Computed values

| Crystal | Space group | System | Method | Remark | Result |
|---|---|---|---|---|---|
| HfPtAg | I4mm | - | PBEsol | - | formation enthalpy -0.68 eV per atom |
| Cu$_2$IrZn intermetallic | #123 | - | PET-OMAD-S (machine-learned potential) | without LO-TO splitting | highest-frequency Γ mode without LO–TO splitting 239 1/cm |
| MoAu$_6$Al intermetallic | #123 | - | EAM (force field) | not the ground state | min. optical phonon freq. at Γ (imag. as negative) 54.89 1/cm |
| Na$_3$PS$_4$ | #31 | - | r2SCAN | - | mean high-frequency relative permittivity 3.152; n$_{avg}$ (long-wavelength limit, mean over directions) 1.775 |
| Ag2ZnSnS3Te | Cm | - | WC | - | formation enthalpy -0.31 eV per atom |
| Al$_2$B$_5$N$_6$P | #160 | under biaxial strain of +3% in the (0001) plane, other dimensions fixed | GFN1-xTB (tight binding) | - | density of states N(E) averaged over approximately E$_F$ ± 0.4 eV 0.052 states/eV per atom; E$_{strain}$ 21.26 meV atom⁻¹; average of the two in-plane principal stresses (tension taken as positive) 12.58 GPa |
| Mg$_5$S$_3$SeTe | #44 | [100], [010] shear strain component = +6.75% | MS0 | - | E$_{strain}$ 4.763 meV atom⁻¹; shear stress component 0.896 GPa |
| GeSi3 | R3m | +1.6% biaxial strain in the (0001) plane, other dimensions held | r2SCAN | - | mean NN distance 2.385 Å; minimum first-shell distance around Si 2.362 Å; longest Si bond length in the first coordination shell 2.417 Å |